DFT results

crystal	space group	system	functional	average displacement of first-nearest-neighbor atoms away from the defect site [Å]	max. displacement of host atoms [Å]
YZnIn2	#123	V_In^×, periodic cell with 32 atoms	DFT-r2SCAN	-0.056	0.204